Simulation summary

Calculations on the etch step (*Si)2SiCl2 + F2(g) → (*Si)SiCl2F + *SiF (F2 breaking the Si-Si back bond; once the site has reacted with 1 Cl2) on Si(111) with one Cl on each top Si atom (in-plane supercell area: 1.15 nm2) with rev-vdW-DF2//r2SCAN+rVV10 (remark: r2SCAN+rVV10 missed its lab check on barriers; a lower path may exist; a structure isn't fully relaxed; an adsorbed atom starts beneath the surface; includes the strain of a crowded layer) yield an activation energy from the adsorbed state of 0.40 eV, a relative energy of the transition state, with the separated reactants as zero of 0.29 eV and an Ea,overall (largest rise from any state to a later one) of 0.40 eV.
Calculations on an O atom (bonded to 2 In, 1 Ga and 1 Zn; 2.65 Å from the defect) at an O vacancy holding one H (charge -1; as H on metal; the missing O was bonded to 2 In and 2 Zn; nearest metals In at 1.7 Å, Zn at 1.8 Å, In at 2.1 Å, Zn at 2.3 Å and Ga at 3.4 Å) in a-InGaZnO4 at a low density of 5.24 g/cm³ with r2SCAN meta-GGA (remark: not checked against measurements; a learned potential made the glass; it may ionize in a larger cell; metals trap two of the electrons, and in HSE06 such forms are almost never as stable as charge +1; without the cell's charged background, about 0.2 eV higher per unit of positive charge; with the core hole its sign may differ) yield an O 1s binding energy shift in the initial-state approximation, relative to the O mean in the pristine film of -0.12 eV and a ΔEB(O 1s, initial state) with respect to the same site in the defect-free cell of 0.01 eV.
With B2GP-PLYP-D3(BJ)//ωB97X-D3(BJ), we obtain for the gas-phase dissociative electron attachment e⁻ + Si(NH2)(OMe) → Si(NH2) + OCH3⁻ (remark: not checked against measurements) a thermodynamic energy threshold E_thr at 0 K of 3.10 eV.
Calculations on a Ga atom (bonded to 4 O; 3.82 Å from the defect) at interstitial H (charge +1; as a hydroxyl; nearest metals Zn at 2.4 Å, Zn at 2.5 Å, Zn at 2.5 Å, Zn at 2.6 Å and Ga at 2.8 Å) in amorphous multicomponent oxide with In, Ga and Zn cations in a mole ratio of 1:3:6 with HSE06 on r2SCAN geometries (remark: such values missed their lab check; a learned potential made the glass) yield a nuclear quadrupole coupling constant C_Q of ⁷¹Ga of 14.1 MHz.
Calculations on an O atom (bonded to 2 In and 1 Ga; 3.00 Å from the defect) at an O vacancy (charge 0; the missing O was bonded to 3 In and 1 Ga; nearest metals In at 1.8 Å, Ga at 1.9 Å, In at 2.6 Å, In at 3.4 Å and In at 3.6 Å) in amorphous multicomponent oxide with In, Ga and Zn cations in a mole ratio of 2:1:1 with r2SCAN meta-GGA (remark: such values missed their lab check; a learned potential made the glass) yield a ¹⁷O quadrupole coupling constant (C_Q) of 4.38 MHz and a quadrupolar asymmetry parameter ηQ of 0.38.
Calculations on a Ga atom (bonded to 4 O; 2.39 Å from the defect) at an O vacancy holding two H (charge +2; as one H on metal and a hydroxyl; the missing O was bonded to 2 Ga and 1 Zn; nearest metals Ga at 1.9 Å, Ga at 2.0 Å, Zn at 2.9 Å, Ga at 3.3 Å and Ga at 3.3 Å) in amorphous multicomponent oxide with In, Ga and Zn cations in a mole ratio of 1:3:2 with r2SCAN meta-GGA (remark: not checked against measurements; a learned potential made the glass; without the cell's charged background, about 0.2 eV higher per unit of positive charge; with the core hole its sign may differ) yield a Ga 1s binding energy shift in the initial-state approximation, relative to the Ga mean in the pristine film of 0.49 eV and a ΔEB(Ga 1s, initial state) with respect to the same site in the defect-free cell of 0.75 eV.
Calculations on a N-on-Si antisite (N_{Si}) in β-trisilicon tetranitride (charge 0, spin 1/2, about C1 symmetry, nucleus: N with 1 N at 1.41 Å and 2 Si at 1.79 to 1.82 Å, 1.41 Å from the atom with the most spin) with r2SCAN on HSE06 geometries yield a CQ(¹⁴N) of 5.65 MHz and a ∫(ρ↑ − ρ↓) dV over the atom's Voronoi cell of 0.134 electrons.
With PBEsol + Boltzmann transport, we obtain for Al3Ni [Pnma] (remark: the same calculation in r2SCAN missed its lab check) an a-axis phonon-limited resistivity at 373 K of 17.8 μΩ-cm, a phonon-limited electrical resistivity along b at 373 K of 14.1 μΩ-cm, a ρph along the c axis at 373 K of 18.0 μΩ-cm and a phonon-limited electrical resistivity at 373 K, averaged over directions of 16.4 μΩ-cm.
Calculations on a C atom (bonded to H, N and 2 C; one of 4 alike) of gaseous (N,N'-diisopropylacetamidinato)copper dimer ([Cu(iPr-amd)]2) (isolated molecule) with r2SCAN ΔSCF on r2SCAN+rVV10 geometries (remark: its lab check passed, but lacked some of these elements) yield a C 1s core ionization energy (vacuum-level reference, calibrated using one measured peak) of 290.81 eV, a C 1s binding energy shift relative to C bonded to 4 H in gas-phase CH4 of -0.04 eV, a ΔBE_initial(C 1s) vs. C bonded to 4 H in CH4(g) of 1.31 eV and a core-hole screening part of the C 1s CLS relative to C coordinated to 4 H in an isolated CH4 molecule of -1.35 eV.
With B3LYP-D4/C-PCM, we obtain for the first intermediate in the aqueous cleavage of the Si-H bond of Si(OH)2F-H by F⁻ (3 further explicit waters, etchant at 1 mol/L, associative path; at this point: adduct) a silicon–hydrogen separation along the bond to the leaving group of 1.479 angstrom.
Calculations on the reaction CoCl2(CO)* + CO(g) → CoCl2(CO)2* at the added Co atom (originally bonded to 3 Co) on Co(0001) with a single adatom (in-plane supercell area: 1.31 nm2) with rev-vdW-DF2//r2SCAN+rVV10 (remark: not checked against measurements; a state may be metastable) yield a reaction energy ΔE for taking up the ligand of -1.34 eV.
Calculations on a N–N defect pair (N_{O}–N_{O}) in monoclinic hafnium(IV) oxide [P2_1/c] (charge +3, at a 3-fold site of O, C1 symmetry, atom: one of the defect's two N, with 1 N and 3 Hf as neighbours) with r2SCAN meta-GGA yield an Einstein wavenumber ν̃_E in the stiffest direction with the remaining atoms held fixed of 1337 cm⁻¹, a middle principal Einstein frequency of the atom with the rest of the lattice held fixed of 442 cm⁻¹ and an Einstein wavenumber along the softest principal axis (all other atoms fixed) of 312 cm⁻¹.
Calculations on substitutional strontium at the Hf site in the 180° polarization domain wall lying on (100) in Pca2_1 Hf0.5Zr0.5O2 (with the tetragonal pattern reversed and the polar layers in register, cations ordered in planes that alternate along c, charge -2, defect at (0, 0, 0) of the non-polar parent's cell, one defect per 51 Å² of wall) with r2SCAN+rVV10 (remark: not checked against measurements; uncorrected for its images' field, which can attract the wall) yield a defect–domain-wall binding energy (positive = attractive) of 0.271 eV and a magnitude of the energy change of the defect from one domain to the other of 0.006 eV.
Calculations on the reaction Si2H6* → 2 SiH3* on Si-terminated MnP-type RhSi(011) (axes b < a < c) with harmonic transition-state theory on RPBE//rev-vdW-DF2 (remark: the barrier may be far too high, as the path may not begin at the reactant's lowest pose; only an estimate, as no saddle converged) yield a log10 of the forward rate constant in s⁻¹ at 200 °C of 8.5, a log10 of the forward rate constant in s⁻¹ at 300 °C of 9.6, a log10 of the forward rate constant in s⁻¹ at 400 °C of 10.3, a log10 of the site-normalized backward rate constant in s⁻¹ at unit coverages, 300 °C of -2.1 and a log10 of the reactive uptake coefficient per gas-surface collision at T = 300 °C of -8.5.
Calculations on the ligand transfer F* + Hacac → acac* + HF, which hands acac to a top Hf atom (originally bonded to 6 F) on (100) HfF4 surface (in-plane supercell area: 1.52 nm2) with transition-state theory on r2SCAN+rVV10 (remark: this method missed its lab check on barriers; the products lie above the transition state) yield a base-10 logarithm of the forward rate constant in s⁻¹ at 150 °C, with the adsorbed state as the initial state of 6.5, a base-10 logarithm of the forward rate constant in s⁻¹ at 250 °C, with the adsorbed state as the initial state of 7.7 and a base-10 logarithm of the forward rate constant in s⁻¹ at 350 °C, with the adsorbed state as the initial state of 8.6.
Calculations on an O atom (bonded to 2 Ga and 1 Zn at 1.79 to 2.10 Å) in amorphous multicomponent oxide with In, Ga and Zn cations in a mole ratio of 1:1:4 (pristine structure from quench run 2) with r2SCAN with semicore states (remark: such values missed their lab check; a learned potential made the glass) yield a ¹⁷O quadrupole coupling constant (C_Q) of 4.65 MHz.
Calculations on the reaction [C4H8O]H* + Ru(EtCp)2 → [C4H8O]Ru(EtCp)* + EtCpH (Ru(EtCp)2 = bis(ethylcyclopentadienyl)ruthenium) at a full inhibitor layer of butanal (bound by butanal + H* → C4H9O*; 3.0 per nm²), less one molecule per cell, on hydroxylated monoclinic ZrO2(-111) with 4.5 bridging OH nm⁻² (at a gas pressure of 10 Pa, in a 1.33 nm² simulation cell) with transition-state theory on ωB97M-V//r2SCAN+rVV10 (remark: not checked against measurements; an unconfirmed saddle; with estimated vibrations) yield a log10 k_fwd (k_fwd in s⁻¹, adsorbed reactant) at 250 °C of -16.4.
With rev-vdW-DF2, we obtain for an ordered monolayer of the carboxylic acid C11H5F17O2 (R-COOH → RCOO* + ½ H2, R = 1H,1H,2H,2H-perfluorodecyl) on (110) face of bare molybdenum (surface density 3.58 molecules per nm², 1 in each cell) (remark: a carboxylate has bent over, and binds through its carbon too) a number of gauche defects in the chains of 0 per cell, an average number of molecule–surface bonds of 8 per molecule, an average O(molecule)–Mo(surface) bond distance of 2.22 angstrom and an average C(molecule)–Mo(surface) bond distance of 2.48 angstrom.
With r2SCAN on r2SCAN+rVV10 geometries, we obtain for an unsupported (101) nanosheet comprising 5 cationic layers of t-Hf0.5Zr0.5O2 (P42/nmc) (indices based on a 3.6 × 3.6 × 5.2 Å unit cell, alternating Hf/Zr layers, 4 extra O (peroxo) per 45 Å² on each side) (remark: not checked against measurements; it may have no barrier to the lower form; only metastable) a specific surface energy (mean of both faces, relative to the crystal and free O2 at 0 K) of 2.09 J m-2, an energy above the monoclinic bulk (space group P21/c), with O2 referenced to the free molecule at 0 K of 702.4 meV per cation, a reaction energy per O added to the bare film as a peroxide from O2 (negative if favourable) of 0.573 eV and an absolute difference in E_vac between the top and bottom surfaces of 0.46 eV.
With r2SCAN+rVV10, we obtain for the etch step *RuO2 + *O → RuO3(g) (the Ru is an adatom, and takes O from the terrace) on Ru(0001) + 4.0 O nm⁻² (terrace) (in-plane supercell area: 1.01 nm2) an interatomic Ru-O distance in the activated complex (bond made by the reaction) of 2.19 angstrom, a Ru–O separation at the saddle point (shortest of 3 bonds broken in the reaction) of 2.00 angstrom, a Ru–O separation at the saddle point (longest of 3 bonds broken in the reaction) of 2.61 angstrom and a lower bound on the imaginary frequency of the transition state of 128 cm⁻¹.
With r2SCAN meta-GGA, we obtain for an In atom (bonded to 5 O; 3.50 Å from the defect) at interstitial H (charge -1; as H on metal; nearest metals Ga at 1.6 Å, In at 2.2 Å, Ga at 3.0 Å, Zn at 3.0 Å and Ga at 3.3 Å) in amorphous In-Ga-Zn oxide (In:Ga:Zn = 2:3:1) (remark: such values missed their lab check, which had only other elements; a learned potential made the glass; usually not the lowest form at this charge; includes a lasting rearrangement of the glass) a ¹¹⁵In NMR quadrupolar coupling parameter C_Q of 157 MHz and a quadrupolar asymmetry parameter ηQ of 0.83.
Calculations on a Ge atom (in Cl3GeH2HfO3; bonded to 3 O, and to O of the surface) of the adsorbed product of the step Ge-O-H* + HfCl4 → Ge-O-HfCl3* + HCl (earlier: GeCl4 binds at O-H and loses Cl as HCl, then H2O replaces the grafted group's Cl with OH, releasing HCl (three times)) on α-cristobalite SiO2(101) with 4.9 single silanols per nm² (coverage 0.61 per nm²) with r2SCAN on r2SCAN+rVV10 geometries (remark: the product may have lower forms) yield a Bader effective charge of germanium in the ground state of 2.49 e, a final-state partial charge on Ge from Bader analysis, including the charge of the core hole of 2.80 e and a Bader electron gain ΔN of the adsorbate in response to core ionization (overestimates the transferred charge) of 0.22.
With r2SCAN on r2SCAN+rVV10 geometries, we obtain for a C atom (bonded to 3 H and N; one of 2 alike) of intact adsorbed SiMe3(NMe2) on clean, distorted cubic TaN(100) surface (adsorbed at a surface density of 0.65 × 10¹⁴ per cm²) (remark: the thin slab distorts; the surface is metastable, as it has a lower form; at best metastable, as a reacted form is lower; the hole is probably overscreened in this small cell) a final-state partial charge on C from Bader analysis, including the charge of the core hole of -0.83 e and a Bader electron gain ΔN of the adsorbate in response to core ionization (overestimates the transferred charge) of 0.45.
Calculations on a substrate-free film of 4 cation layers cut parallel to (0001) from a wurtzite-type GaN crystal (P63mc) (2×2 supercell, 3 OH⁻ adsorbed on the positive surface and as many H⁺ on the negative surface per 35 Å² cell) with one-shot HSE06 on r2SCAN+rVV10 orbitals and geometries (remark: not checked against measurements; sensitive to the arrangement of H; the k-mesh can miss a band edge) yield a χ (bulk CBM, P⁺ surface) of 2.41 eV and an electron affinity of the P− face measured from the bulk EC of 1.72 eV.
With scalar-relativistic Hartree-Fock, we obtain for the Zn–Os pair (neutral atoms, isolated) (lowest potential curve found, separated-atom asymptote set to zero) (remark: not checked against measurements) a pair potential V(r) at r = 0.8 Å of 448.1 eV and a pair potential V(r) at r = 0.9 Å of 270.0 eV.
With a collision-limit estimate on ωB97M-V//PBE0-D3(BJ), we obtain for the gas-phase reaction SiHCl3 → SiHCl2 + Cl (remark: not checked against measurements) a log10 of the upper-bound first-order rate constant (s⁻¹) in the high-pressure limit at 200 °C of -34.0, a log10 of the upper-bound first-order rate constant (s⁻¹) in the high-pressure limit at 300 °C of -25.0 and a log10 of the upper-bound first-order rate constant (s⁻¹) in the high-pressure limit at 400 °C of -18.7.
Calculations on gaseous InCl2(AsH3) (name: (arsine)dichloroindium) with ωB97M-V without VV10//ωB97X-D3(BJ) yield a dipole moment of 4.85 D.
Calculations on Ge-doped layered hexagonal Al0.75Sc0.25N with charge-compensating cation vacancies (Ge on 6.25%, vacancies on 2.08% of cation sites), layers held flat (fully relaxed, single Al32Sc12Ge3N48 SQS) with HSE06 on r2SCAN+rVV10 geometries (remark: not checked against measurements) yield an energy relative to the wurtzite-type (B4) structure of 136.4 meV per formula unit.
With rev-vdW-DF2//r2SCAN+rVV10, we obtain for the reaction AlCl2* + F* + HCl(g) → AlCl3* + HF(g) at a top Al atom (originally bonded to 4 F and 2 O) on amorphous AlOF model (1.39 nm² cell of a rebuilt version of the surface) (remark: not checked against measurements; a state may be metastable; one site of one small amorphous model) a reaction energy ΔE for taking up the ligand of 0.79 eV.
Calculations on the oxidative addition reaction [Rh(cod)(acac)] + H2 → [RhH2(cod)(acac)] in the gas phase (acac: acetylacetonate, cod: 1,5-cyclooctadiene) with transition-state theory with Eckart tunneling on r2SCAN-D4//ωB97X-D3(BJ) (remark: the same calculation in ωB97M-V missed its lab check on rates; may be far slower at low pressure) yield a log10 of the high-pressure-limit rate constant (cm³ molecule⁻¹ s⁻¹) at 100 °C of -21.8, a log10 of the high-pressure-limit rate constant (cm³ molecule⁻¹ s⁻¹) at 200 °C of -19.7, a log10 of the high-pressure-limit rate constant (cm³ molecule⁻¹ s⁻¹) at 300 °C of -18.3 and a log10 of the high-pressure-limit rate constant (cm³ molecule⁻¹ s⁻¹) at 400 °C of -17.4.
Calculations on one Kr atom in hydrogenated a-SiC containing 42 atom % H (Si40C44H60 supercell) (at the bottleneck of one simulation cell, centered 1.01 Å from the nearest atom of the unperturbed glass, shortest guest–host contact Kr···H 2.29 Å) with r2SCAN on r2SCAN+rVV10 geometries (remark: not checked against measurements; the glass is a bond-switching model) yield a bottleneck energy of the easiest permeation path through the glass, relative to the permeant in vacuum of 3.52 eV and an activation energy for diffusion, from the most stable site to the top of the easiest path through the glass of 2.98 eV.
Calculations on a vacancy–C defect pair (Vac_{O}–C_{O}) in beta-gallium sesquioxide (+1 charge state, S = 1/2, on a 3-fold coordinated O site (mean O–Ga distance 1.91 Å) and a 4-fold one (mean O–Ga distance 2.01 Å), near-Cs symmetry) with HSE06 hybrid DFT (remark: this charge is never the stable one) yield a net unpaired spin on all carbon atoms combined of 0.83 electrons, a net unpaired spin on all gallium atoms combined of 0.04 electrons and a net unpaired spin on all oxygen atoms combined of 0.13 electrons.